DFT results

Q: What does DFT (r2SCAN) give for L21 MnCo₂Si (+1% biaxial strain in the (001) plane)?
A: The ρ_calc is 7.590 g/cm3, the average nearest-neighbor distance is 2.426 Å, the shortest Mn–X distance (X in the first shell) is 2.426 Å, the longest Mn–neighbour distance in the first coordination sphere is 2.426 Å and the strain perpendicular to the (001) plane is -1.021 %.

Q: What does DFT (r2SCAN) give for trigonal PdCuSb₂ (P3̄m1, trigonal)?
A: The ρ_calc is 8.550 g/cm3, the average nearest-neighbor distance is 2.694 Å, the a-axis length is 4.189 Å, the unit-cell parameter c is 5.284 Å and the average Cu-site bond length (8 nearest neighbors) is 2.734 Å.

Task: estimate the DFT (r2SCAN) result for hexagonal Ba₂CaCl₆ (P6̄2m, hexagonal).
Answer: ρ_calc 3.636 g/cm3, average nearest-neighbor distance 3.064 Å, a-axis length 8.022 Å, unit-cell parameter c 4.323 Å and average Ca-site bond length (9 nearest neighbors) 3.020 Å

Measurements on InOCl (Pmmn) find a density of 4.64 g/cm³.
Q: What does r2SCAN+D3(BJ) give for orthorhombic indium oxychloride (Pmmn, orthorhombic)?
A: The ρ_calc is 4.736 g/cm3, the average nearest-neighbor distance is 2.265 Å, the a-axis length is 3.539 Å, the lattice constant b is 4.089 Å, the unit-cell parameter c is 8.056 Å and the average In-site bond length (4 nearest neighbors) is 2.188 Å.

Q: What does hybrid DFT (HSE06) give for Cd2HgZnS4 (Pmm2)?
A: The ρ_calc is 5.335 g/cm3, the average nearest-neighbor distance is 2.453 Å, the a-axis length is 4.071 Å, the lattice constant b is 8.173 Å, the unit-cell parameter c is 5.791 Å and the mean nearest-neighbour (NN) distance of sulfur for a coordination number of 4 is 2.504 Å.

Q: What does DFT (PBEsol) give for CuLaO2 (R-3m)?
A: The ρ_calc is 7.397 g/cm3, the average nearest-neighbor distance is 2.387 Å, the a-axis length is 3.670 Å, the unit-cell parameter c is 13.54 Å and the average Cu-site bond length (6 nearest neighbors) is 2.374 Å.

Task: estimate the DFT (r2SCAN) result for monoclinic ordered FrTlI₀.₅Br₁.₅ (Pm, monoclinic).
Answer: ρ_calc 5.499 g/cm3, average nearest-neighbor distance 3.463 Å, a-axis length 8.773 Å, lattice constant b 5.062 Å, unit-cell parameter c 8.804 Å and interaxial angle β in the conventional cell 109.4 °

Task: estimate the DFT (r2SCAN) result for tetragonal NiBiIn₄ (P4/mmm, tetragonal).
Answer: ρ_calc 7.936 g/cm3, average nearest-neighbor distance 2.778 Å, a-axis length 4.445 Å, unit-cell parameter c 7.700 Å and average Bi-site bond length (8 nearest neighbors) 3.224 Å